Within r²SCAN, an O atom (bonded to 1 In, 1 Ga and 1 Zn; 3.48 Å from the defect) at interstitial H (charge -1; as a hydroxyl; nearest metals Ga at 2.4 Å, Zn at 2.5 Å, Zn at 2.5 Å, Zn at 2.9 Å and Ga at 3.1 Å) in reduced-density amorphous InGaZnO4 (ρ = 5.53 g cm⁻³) (remark: such values missed their lab check; a learned potential made the glass; it may ionize in a larger cell; metals trap two of the electrons, and in HSE06 such forms are almost never as stable as charge +1; includes a lasting rearrangement of the glass) is found to have a quadrupole coupling C_Q of ¹⁷O of 5.08 MHz and a field-gradient asymmetry η of 0.59.